First-principles data

We ran r²SCAN on C at the Σ5 (310)[001] symmetric tilt grain boundary in fcc Cu (interstitial, 1.24 solute atoms per nm²) and found that its shortest C-Cu contact is 1.95 Å, its net Bader charge of the C solute atom is -1.06 e and its increase in normal expansion over the pure, solute-free grain boundary is 0.07 Å.